Simulation summary

formula; symmetry; system; theory; ΔE vs. the undeformed cell [meV per atom]; uniaxial tensile stress (negative in compression) [GPa]
SnBi4S7; #164; under uniaxial strain of +2.4% in the [11-20] direction; rVV10; 3.128; 1.564